Simulation summary

Compound  System  Theory  Remark  Result
bilayer of GaSe-type Ga2SSe (S-Ga-Ga-Se from the bottom) on SnS2 in AbC CbbC stacking  stacking sequence read from the bottom up, capital letters denote anions, lattice-matched by strain  rev-vdW-DF2  not checked against measurements  electrostatic potential step (vacuum above minus below) 300.9 mV
a bilayer of GaSe-type GaInS2 (S-Ga-In-S from the bottom) on GaSe in AbbA BccB stacking  sites lettered from the bottom, anions in capitals, strained to a common lattice  optB86b-vdW  not checked against measurements  electrostatic potential step (vacuum above minus below) -376.6 mV; interlayer shear mode of rigid layers 14.9 cm-1; interlayer breathing mode of rigid layers 26.4 cm-1
a 3-layer stack of α-In2Se3-type In2S3 (fourfold side down) in AbBcA BcCaB CaAbC stacking  sites lettered from the bottom, anions in capitals  optB86b-vdW  not checked against measurements; rough, as the gap is nearly or fully closed  electrostatic potential step (vacuum above minus below) -2827.8 mV; out-of-plane 2D polarization (positive upward) -25.038 pC/m
H-MoSTe (Te-Mo-S upward) on MoSe2, AbA BcB stacked heterobilayer  stacking sequence read from the bottom up, capital letters denote anions, lattice-matched by strain  rev-vdW-DF2  not checked against measurements  electrostatic potential step (vacuum above minus below) -1342.1 mV; interlayer shear mode of rigid layers 15.7 cm-1; interlayer breathing mode of rigid layers 28.8 cm-1
SnSe2 under SnSSe (Se-Sn-S from the bottom), AbC AcB-stacked bilayer  stacking sequence read from the bottom up, capital letters denote anions, lattice-matched by strain  optB86b-vdW  not checked against measurements  electrostatic potential step (vacuum above minus below) -313.3 mV; interlayer shear mode of rigid layers 19.1 cm-1; interlayer breathing mode of rigid layers 28.5 cm-1
bilayer of GaSe-type GaInS2 (S-In-Ga-S from the bottom) on PtSe2 in AbC CbbC stacking  stacking sequence read from the bottom up, capital letters denote anions, lattice-matched by strain  optB86b-vdW  not checked against measurements  electrostatic potential step (vacuum above minus below) 339.9 mV
bilayer of GaSe-type Ga2SeTe (Se-Ga-Ga-Te from the bottom) on SnSe2 in AbC AccA stacking  stacking sequence read from the bottom up, capital letters denote anions, lattice-matched by strain  HSE06-D3(BJ) on r2SCAN+rVV10 geometries  not checked against measurements  electrostatic potential step (vacuum above minus below) 392.3 mV
a bilayer of GaSe-type Ga2SSe (S-Ga-Ga-Se from the bottom) on GaSe in AbbA CaaC stacking  sites lettered from the bottom, anions in capitals, strained to a common lattice  optB86b-vdW  not checked against measurements  electrostatic potential step (vacuum above minus below) 252.3 mV; interlayer shear mode of rigid layers 13.7 cm-1; interlayer breathing mode of rigid layers 26.0 cm-1
bilayer MoSSe with the S–S interface (Se–Mo–S/S–Mo–Se) and AbA BcB stacking  compressed along the stacking direction at 1 GPa, stacking written bottom first, anions in caps  rev-vdW-DF2  not checked against measurements  electrostatic potential step (vacuum above minus below) -91.9 mV; interlayer shear mode of rigid layers 23.7 cm-1; interlayer breathing mode of rigid layers 39.9 cm-1; splitting of the top two valence bands at K 96 meV; mean electrostatic potential at the upper layer's atoms minus the lower's -89.7 mV
bilayer of PtSSe (S-Pt-Se from the bottom) in AbC AbC stacking  site letters run upward through the stack, cations lowercase and anions uppercase  optB86b-vdW  not checked against measurements  electrostatic potential step (vacuum above minus below) 1112.8 mV; interlayer shear mode of rigid layers 27.5 cm-1; interlayer breathing mode of rigid layers 26.2 cm-1
a bilayer of SnSSe (S-Sn-Se from the bottom) on HfSe2 in AbC CbA stacking  sites lettered from the bottom, anions in capitals, strained to a common lattice  rev-vdW-DF2  not checked against measurements; rough, as the gap is nearly or fully closed  electrostatic potential step (vacuum above minus below) 323.0 mV
AbbA BaC-stacked antiparallel bilayer of CdI2-type ZnBr2 on GaSe  stacking sequence read from the bottom up, capital letters denote anions, lattice-matched by strain  optB86b-vdW  not checked against measurements  electrostatic potential step (vacuum above minus below) 69.2 mV; interlayer shear mode of rigid layers 12.9 cm-1; interlayer breathing mode of rigid layers 27.0 cm-1
bilayer of BiTeBr (Te-Bi-Br from the bottom) midway between AbC AcB and AbC BaC stacking  site letters run upward through the stack, cations lowercase and anions uppercase  rev-vdW-DF2  not checked against measurements  electrostatic potential step (vacuum above minus below) -1544.3 mV
a bilayer of SnSSe (Se-Sn-S from the bottom) on GaSe in AbbA CbA stacking  sites lettered from the bottom, anions in capitals, strained to a common lattice  optB86b-vdW  not checked against measurements  electrostatic potential step (vacuum above minus below) -399.7 mV; interlayer shear mode of rigid layers 15.5 cm-1; interlayer breathing mode of rigid layers 26.4 cm-1
a bilayer of GaSe-type Ga2SSe (S-Ga-Ga-Se from the bottom) on ZrS2 in AbC AccA stacking  sites lettered from the bottom, anions in capitals, strained to a common lattice  HSE06-D3(BJ) on r2SCAN+rVV10 geometries  not checked against measurements  electrostatic potential step (vacuum above minus below) 211.3 mV
4L GaSe (stacking sequence AbbA CaaC AccA CbbC, from the bottom)  site letters run upward through the stack, cations lowercase and anions uppercase  HSE06-D3(BJ) on r2SCAN+rVV10 geometries  not checked against measurements  electrostatic potential step (vacuum above minus below) 0.0 mV; out-of-plane 2D polarization (positive upward) 0.000 pC/m
a bilayer of PtSSe (S-Pt-Se from the bottom) on GaS in AbbA CbA stacking  sites lettered from the bottom, anions in capitals, strained to a common lattice  HSE06-D3(BJ) on r2SCAN+rVV10 geometries  not checked against measurements  electrostatic potential step (vacuum above minus below) 612.6 mV
PtSe2 under PtSSe (Se-Pt-S from the bottom), AbC BaC-stacked bilayer  stacking sequence read from the bottom up, capital letters denote anions, lattice-matched by strain  HSE06-D3(BJ) on r2SCAN+rVV10 geometries  not checked against measurements  electrostatic potential step (vacuum above minus below) -830.1 mV
5-layer stack of H-MoTe2 in AbA BcB AbA CaC AbA stacking  site letters run upward through the stack, cations lowercase and anions uppercase  HSE06-D3(BJ) on r2SCAN+rVV10 geometries  not checked against measurements  electrostatic potential step (vacuum above minus below) 2.2 mV; out-of-plane 2D polarization (positive upward) 0.019 pC/m
bilayer of GaSe-type Ga2SSe (S-Ga-Ga-Se from the bottom) on GaS in AbbA CaaC stacking  stacking sequence read from the bottom up, capital letters denote anions, lattice-matched by strain  HSE06-D3(BJ) on r2SCAN+rVV10 geometries  not checked against measurements  electrostatic potential step (vacuum above minus below) 216.4 mV
bilayer of BiTeI (Te-Bi-I from the bottom) in AbC CbA stacking  site letters run upward through the stack, cations lowercase and anions uppercase  rev-vdW-DF2  not checked against measurements  electrostatic potential step (vacuum above minus below) -721.9 mV
PtSSe (S-Pt-Se from the bottom) on HfS2 bilayer in AbC CbA stacking  stacking sequence read from the bottom up, capital letters denote anions, lattice-matched by strain  optB86b-vdW  not checked against measurements  electrostatic potential step (vacuum above minus below) 823.3 mV
antiparallel bilayer of H-WTe2 on PtS2 in AbC BaB stacking  stacking sequence read from the bottom up, capital letters denote anions, lattice-matched by strain  rev-vdW-DF2  not checked against measurements  electrostatic potential step (vacuum above minus below) 312.1 mV; interlayer shear mode of rigid layers 15.2 cm-1; interlayer breathing mode of rigid layers 26.1 cm-1
AbbA/BaC-stacked HfSSe over GaSe (Se, Hf and S planes from the bottom up)  stacking sequence read from the bottom up, capital letters denote anions, lattice-matched by strain  optB86b-vdW  not checked against measurements  electrostatic potential step (vacuum above minus below) 26.3 mV; interlayer shear mode of rigid layers 11.2 cm-1; interlayer breathing mode of rigid layers 26.6 cm-1
an antiparallel bilayer of GaSe-type AlSe on PtSe2 in AbC CbbC stacking  sites lettered from the bottom, anions in capitals, strained to a common lattice  rev-vdW-DF2  not checked against measurements  electrostatic potential step (vacuum above minus below) 116.7 mV
bilayer of α-In2Se3-type Ga2Te3 (fourfold side down) in AbBcA AcCbA stacking  site letters run upward through the stack, cations lowercase and anions uppercase  rev-vdW-DF2  not checked against measurements; rough, as the gap is nearly or fully closed; a layer's own planes slip at some shifts, so it may keep its form only by symmetry  electrostatic potential step (vacuum above minus below) -827.5 mV
bilayer of GaSe-type Ga2SSe (S-Ga-Ga-Se from the bottom) in AbbA BccB stacking  site letters run upward through the stack, cations lowercase and anions uppercase  rev-vdW-DF2 in Quantum ESPRESSO on VASP's geometries  not checked against measurements; a Janus layer's step is sensitive to this code's pseudopotentials  electrostatic potential step (vacuum above minus below) 342.3 mV
bilayer of GaSe-type GaInS2 (S-In-Ga-S from the bottom) on ZrS2 in AbC CaaC stacking  stacking sequence read from the bottom up, capital letters denote anions, lattice-matched by strain  HSE06-D3(BJ) on r2SCAN+rVV10 geometries  not checked against measurements  electrostatic potential step (vacuum above minus below) 486.1 mV
bilayer of H-MoSeTe (Se-Mo-Te from the bottom) in AbA AcA stacking  site letters run upward through the stack, cations lowercase and anions uppercase  rev-vdW-DF2  not checked against measurements  electrostatic potential step (vacuum above minus below) 1312.0 mV
bilayer of PtSSe (Se-Pt-S from the bottom) on H-MoTe2 in AbA AbC stacking  stacking sequence read from the bottom up, capital letters denote anions, lattice-matched by strain  rev-vdW-DF2  not checked against measurements  electrostatic potential step (vacuum above minus below) -792.9 mV